| Crystal | System | Functional | Remark | Result |
|---|---|---|---|---|
| hydrogen interstitial (H_i) in amorphous In-Ge oxide with In:Ge = 5:1 | site average | DFT (r2SCAN) | a learned potential made the glass; not checked against measurements | lowest single-step proton hopping barrier between O atoms, charge state +1 0.65 eV |
| F_O defect in a-In-Zn-O (In/Zn = 1/1) | site average | HISS | a learned potential made the glass; not checked against measurements; a lower hop is often missed; one hop doesn't show how mobile it is; the sites that gave a value needn't be typical | minimum migration barrier for a single F hop in the +1 charge state 1.91 eV |
| an interstitial O2 molecule in amorphous In-Ga-Zn oxide (In:Ga:Zn = 3:2:1) | mean over sites beside voids | HISS | a learned potential made the glass; not checked against measurements; it may sooner change its charge at most sites; a lower hop is often missed; one hop doesn't show how mobile it is; the sites that gave a value needn't be typical | smallest site-to-site hopping barrier of O₂ (one hop, charge 0) 1.98 eV |
| an O vacancy in amorphous In-W-Zn oxide (In:W:Zn = 3:1:2) | mean over 3 sites with 2 In + 1 Zn around the O site | hybrid DFT (HSE06) | a learned potential made the glass; not checked against measurements | lowest vacancy hopping barrier for a single hop in the +2 charge state 0.74 eV |
| O at an interstitial site in amorphous InGaZnO₄ formed by cooling at 3 K/ps | site average | HISS | a learned potential made the glass; not checked against measurements; it may sooner change its charge at some sites; a lower hop is often missed | lowest single-hop barrier (charge -2, the spare oxide ion moves on) 0.79 eV |
| interstitial H in amorphous Ga-Zn oxide (Ga:Zn = 1:1) | mean over 6 sites with 1 Ga + 1 Zn around the site | hybrid DFT (HSE06) | a learned potential made the glass; not checked against measurements; in r2SCAN it would probably ionise first at some sites; a larger cell would probably lower r2SCAN's barrier at some sites | smallest single-jump barrier for metal-bonded H to form a hydroxyl group, charge state -1 1.38 eV |
| O_i in a-In-Ga-Zn-O (In:Ga:Zn = 1:3:6) | site average | DFT (r2SCAN) | a learned potential made the glass; not checked against measurements; it may sooner change its charge at some sites; a lower hop is often missed | lowest single-hop barrier (charge -2, the spare oxide ion moves on) 0.75 eV |
| oxygen vacancy (V_O) in amorphous indium silicon oxide with In:Si = 14:1 | site average | DFT (r2SCAN) | a learned potential made the glass; not checked against measurements | lowest vacancy hopping barrier for a single hop in the +2 charge state 0.56 eV |
| fluorine interstitial (F_i) in amorphous In-Zn oxide with In:Zn = 1:3 | site average | HISS | a learned potential made the glass; not checked against measurements; a lower hop is often missed; one hop doesn't show how mobile it is | minimum migration barrier for a single F hop in the -1 charge state 0.81 eV |
| O-site F dopant in amorphous InGaZnO (In/Ga/Zn = 2/1/3) | site average | HISS | a learned potential made the glass; not checked against measurements; a lower hop is often missed; one hop doesn't show how mobile it is | minimum migration barrier for a single F hop in the +1 charge state 1.84 eV |
| interstitial O in amorphous In-Ga-Zn oxide (In:Ga:Zn = 5:1:6) | mean over sites | HISS | a learned potential made the glass; not checked against measurements; it may sooner change its charge at most sites; a lower hop is often missed | lowest single-hop barrier (charge 0, the O-O bond passes to another pair of O) 1.81 eV |
| oxygen interstitial (O_i) in amorphous In-Ga oxide with In:Ga = 3:1 | site average | HSE06 (relaxed in HSE06) | a learned potential made the glass; not checked against measurements; it may sooner change its charge at some sites; a lower hop is often missed | lowest single-hop barrier (charge -2, the spare oxide ion moves on) 0.90 eV |